Calculations on Ir replacing Pt (site 2 of 3) in Fe₂Pt₅Ni₃ [P4/mmm, #123] (20% Ir) with PBEsol yield a DOS near EF (about ±0.4 eV) of 1.258 states/eV per atom, a spin polarization P close to the Fermi level of -11.00 %, a net spin magnetisation per cell of 6.742 μB and a largest local magnetic moment (spin contribution) of 2.861 μB.

With r2SCAN+SOC, we obtain for Au replacing Pt in Zr₄PtGa₃ [Pmm2, #25] (1 in 4) a DOS near EF (about ±0.4 eV) of 0.633 states/eV per atom.

With r2SCAN+rVV10, we obtain for Co replacing Ta in Ta₂AlC MAX phase (1 in 16) a DOS near EF (about ±0.4 eV) of 0.363 states/eV per atom.

Calculations on Ru replacing Rh in MgRh₂NiC [P4/mmm, #123] (1 in 12) with PBEsol yield a DOS near EF (about ±0.4 eV) of 0.507 states/eV per atom.